DFT results

## Mg10Sb2Te7 (Imm2)
the study of doping limits (r2SCAN+rVV10, against HSE06's band edges) results
p-type doping limit relative to the valence band maximum: 0.88 eV
n-type doping limit below the conduction band minimum: 0.64 eV
minimum of the electron and hole doping limits: 0.64 eV

## Be1 Na3 P3 Zn2 (No. 63)
the study of doping limits (r2SCAN, against HSE06's band edges) results
p-type doping limit relative to the valence band maximum: -0.40 eV
n-type doping limit below the conduction band minimum: 0.07 eV
larger of the doping-limit offsets EC − E_lim(n) and E_lim(p) − EV: 0.07 eV

## Ca3 Ga2 P4 (No. 58)
the study of doping limits (r2SCAN, against HSE06's band edges) results
p-type doping limit relative to the valence band maximum: -0.31 eV
n-type doping limit below the conduction band minimum: -0.31 eV

## gamma-CuI
the study of doping limits (r2SCAN, against HSE06's band edges) results
p-type doping limit relative to the valence band maximum: -0.53 eV
n-type doping limit below the conduction band minimum: 2.17 eV